DFT results

| Formula | Case | Method | Remark | Result |
|---|---|---|---|---|
| slab model of the monoclinic Hf0.5Zr0.5O2 (-111) surface (P21/c, free-standing, 6 cation layers) | Hf and Zr in alternate planes, 2×1 cell, bare, doped with 2 La for Hf and 1 O vacancy per 88 Å² cell, dopants in the outermost cation layer | r2SCAN+rVV10 | not checked against measurements | mean change on doping in the bond vectors of cation layer 1 (counted from the face near the dopants) 0.35 Å; mean change on doping in the bond vectors of cation layer 2 (counted from the face near the dopants) 0.08 Å; mean change on doping in the bond vectors of cation layer 3 (counted from the face near the dopants) 0.02 Å; mean change on doping in the bond vectors of cation layer 4 (counted from the face near the dopants) 0.01 Å; mean change on doping in the bond vectors of cation layer 5 (counted from the face near the dopants) 0.01 Å; mean change on doping in the bond vectors of cation layer 6 (counted from the face near the dopants) 0.00 Å |
| cubic BN (F-43m) doped with C on 6.25% of the B sites (5.3×10²¹ cm⁻³) | periodic array of neutral dopants, at the undoped r2SCAN lattice, site symmetry 3m, no spin-orbit coupling | HSE06 on r2SCAN geometries | not checked against measurements; the valence band edge is ill-defined | calculated mean energy of the majority-spin impurity band in the gap (above the valence band edge) 3.59 eV; calculated bottom of the majority-spin impurity band in the gap (above the valence band edge) 3.00 eV; calculated top of the majority-spin impurity band in the gap (above the valence band edge) 3.69 eV; filling of the majority-spin impurity band in the gap 100 %; share on C of the majority-spin impurity band in the gap 46 %; share on C's neighbors of the majority-spin impurity band in the gap 32 % |